DFT-LDA predicts that tetragonal MgAg₂GeS₄(100) (space group No. 82) (11.3 Å thick film) has an electron affinity (EA) of 5.03 eV.